DFT results

With r2SCAN, we obtain for BaSr2Mg3 (P4/mmm) a nearest-neighbour bond length d(Sr–Mg) of 3.62 Å and a nearest-neighbour bond length d(Ba–Mg) of 3.79 Å.
With r2SCAN+rVV10, we obtain for caesium bismuth bromide (P-3m1) a nearest-neighbour bond length d(Bi–Br) of 2.73 Å and a nearest-neighbour bond length d(Cs–Br) of 3.92 Å.
With r2SCAN, we obtain for Sn23Ru6Y7 (P-3m1) a density of states at the Fermi level of 0.38 per eV per atom.
With r2SCAN, we obtain for Zn2Cu (Cmcm) an electron occupation of the 3d subshell per copper atom of 9.8, a normalized first moment of the occupied Cu 3d projected density of states about EF of -3.39 eV, an electron occupation of the 3d subshell per zinc atom of 10 and a normalized first moment of the occupied Zn 3d projected density of states about EF of -7.86 eV.
With r2SCAN, we obtain for Ru2Ni2La3P4 (P-3m1) an imaginary dielectric function ε2 (interband only) at 0.5 eV of 43, an imaginary dielectric function ε2 (interband only) at 0.75 eV of 26, an imaginary dielectric function ε2 (interband only) at 1 eV of 18, an imaginary dielectric function ε2 (interband only) at 1.25 eV of 16, an imaginary dielectric function ε2 (interband only) at 1.5 eV of 15 and an imaginary dielectric function ε2 (interband only) at 2 eV of 13.
With r2SCAN, we obtain for Zr3Zn2Ga4 (C2/m) an imaginary dielectric function ε2 (interband only) at 3 eV of 16 and an imaginary dielectric function ε2 (interband only) at 5 eV of 14.
With r2SCAN+U+rVV10, we obtain for Rb6V3Br14 (P3) a ΔHf of -1.52 eV atom⁻¹.
With HSE06, we obtain for elpasolite-type N2H8NaGaF6 a computed minimum direct energy gap of 8.44 eV and a computed Eg (with SOC) of 8.43 eV.
With r2SCAN, we obtain for Cu3Au-type Cu3Pd a free-carrier plasma frequency of 7.23 eV, a square root of the mean-square Fermi velocity of 8.03 ×10⁵ m/s and a resistivity–mean free path product (ρλ) of 8.19 ×10⁻¹⁶ Ω m².
With r2SCAN+U, we obtain for GaMnBi2O6 (P1) an electron mass 24° off the [110] direction of 1.0 m₀, an electron mass 22° off the [1−10] direction of 1.2 m₀ and an electron m* at 8° relative to the a–b plane normal of 3.2 m₀.
Calculations on AgSe3 (I4/mmm) with r2SCAN yield a main component Vzz of the EFG tensor at Ag of 4.52 ×10²¹ V/m² and an electric field gradient asymmetry η at the silver nucleus of 0.00.
Calculations on MnTiAs (P-62m) with r2SCAN yield a density of states at the Fermi level of 0.52 per eV per atom.